Computed values

Q: What does LDA give for the (100) facet of lanthanum nickel germanide (LaNi2Ge2) in I4/mmm, No. 139 (film 8.3 angstroms in thickness)?
A: The electronic density of states near the Fermi level (within about 0.2 eV) is 0.651 states/eV per atom.

Q: What does rev-vdW-DF2 give for WGeSi in I4mm, No. 107?
A: The electronic density of states near the Fermi level (within about 0.2 eV) is 0.184 states/eV per atom and the Fermi velocity averaged over the Fermi surface is 4.757 10⁵ m/s.

Task: estimate the LDA result for the (110) facet of hafnium zirconium nitride (HfZrN2) in P4/mmm, No. 123 (film 9.0 angstroms in thickness).
Answer: electronic density of states near the Fermi level (within about 0.2 eV) 0.408 states/eV per atom

Task: estimate the GGA-PBE result for the (110) facet of intermetallic LiNiCdIn in F-43m, No. 216 (film 6.8 angstroms in thickness).
Answer: electronic density of states near the Fermi level (within about 0.2 eV) 0.499 states/eV per atom

Task: estimate the GGA-PBE result for the (100) facet of gold in I4/mmm, No. 139 (film 11.9 angstroms in thickness).
Answer: electronic density of states near the Fermi level (within about 0.2 eV) 0.308 states/eV per atom

Task: estimate the GGA-PBEsol result for the (10-10) surface of Mg2Sc in P63/mmc (5.5 Å film).
Answer: electronic density of states near the Fermi level (within about 0.2 eV) 1.395 states/eV per atom

Q: What does GGA-PBEsol give for VMoO2 in P-3m1 (remark: doubtful)?
A: The electronic density of states near the Fermi level (within about 0.2 eV) is 0.590 states/eV per atom and the Fermi velocity averaged over the Fermi surface is 5.537 10⁵ m/s.

Task: estimate the PBE+SOC result for the (110) surface of YScAs2 in P4/mmm (8.4 Å film) (remark: doubtful).
Answer: electronic density of states near the Fermi level (within about 0.2 eV) 0.092 states/eV per atom

Task: estimate the GGA-PBEsol result for the (10-10) facet of scandium yttrium nitride (Sc2YN3) in P-3m1, No. 164 (film 5.6 angstroms in thickness).
Answer: electronic density of states near the Fermi level (within about 0.2 eV) 0.458 states/eV per atom

Task: estimate the PBE+D3(BJ) result for MoReSe4 in Cm.
Answer: electronic density of states near the Fermi level (within about 0.2 eV) 0.415 states/eV per atom

Task: estimate the RPBE result for the (010) facet of magnesium silicide (MgSi) in P-1, No. 2 (film 5.8 angstroms in thickness).
Answer: electronic density of states near the Fermi level (within about 0.2 eV) 0.292 states/eV per atom

Task: estimate the rev-vdW-DF2 result for the (0001) facet of intermetallic ScCd3 in P63/mmc, No. 194 (film 9.6 angstroms in thickness) (remark: doubtful).
Answer: electronic density of states near the Fermi level (within about 0.2 eV) 0.713 states/eV per atom

Q: What does GGA-PBEsol give for the (111) facet of intermetallic Cu3Pt in Pm-3m, No. 221 (film 8.5 angstroms in thickness)?
A: The electronic density of states near the Fermi level (within about 0.2 eV) is 0.379 states/eV per atom.

Q: What does GGA-PBE give for a (0001) film of Tl (about 14 Å thick, with Cd for the outermost Tl)?
A: The electronic density of states near the Fermi level (within about 0.2 eV) is 0.628 states/eV per atom.

Q: What does GGA-PBE give for the (11-20) facet of intermetallic CoCuAl in P3m1, No. 156 (film 5.3 angstroms in thickness)?
A: The electronic density of states near the Fermi level (within about 0.2 eV) is 0.885 states/eV per atom, the near-EF spin polarization is -39.88 % and the maximum site-projected spin moment is 1.484 μ_B.

Q: What does GGA-PBE give for the (010) surface of HfZrTiN3 in Imm2 (4.5 Å film)?
A: The electronic density of states near the Fermi level (within about 0.2 eV) is 0.522 states/eV per atom.